DFT results

crystal	symmetry	case	method	remark	surface energy σ [J m⁻²]
rock-salt silver chloride	Fm-3m	(001)-oriented surface, 5.4-Å-thick slab	PBEsol	-	0.18
trigonal In2NP	P3m1	(11-20)-oriented surface, 5.7-Å-thick slab	PBEsol	-	0.65
orthorhombic W2Mo intermetallic	Fmmm	(010)-oriented surface, 8.9-Å-thick slab	PBEsol	-	3.43
cubic LiNiAl2 intermetallic	Fm-3m	(110)-oriented surface, 8.3-Å-thick slab	PET-OMat-S (machine-learned potential)	-	1.19
orthorhombic niobium vanadium silicide NbV2Si6	C222	(001)-oriented surface, 19.4-Å-thick slab	PET-OMAD-S (machine-learned potential)	-	2.18
orthorhombic TaMo5 intermetallic	Cmmm	(010)-oriented surface, 6.7-Å-thick slab	MACE-MPA-0 (machine-learned potential)	-	2.95
orthorhombic lead fluoride	P212121	(001)-oriented surface, 8.0-Å-thick slab	PBEsol	-	0.28
trirutile-type magnesium tantalate	-	(100)-oriented surface, 9.5-Å-thick slab	revTPSS	doubtful: it includes the strain energy of another functional's geometry	1.14
Pb2Bi2Te5	Cm	(010) surface, 9.5 Å film	PET-OMAD-S (machine-learned potential)	-	0.21
monoclinic ordered Al0.5Ga0.5As	Cm	(010)-oriented surface, 17.9-Å-thick slab	PW91	doubtful: it includes the strain energy of another functional's geometry	0.57
monoclinic rhenium germanide ReGe2	C2/m	(100)-oriented surface, 4.0-Å-thick slab	SevenNet-0 (machine-learned potential)	doubtful	1.13
tetragonal lithium gold nickel oxide Li2AuNiO4	I-4m2	(100)-oriented surface, 6.5-Å-thick slab	PBE	-	0.28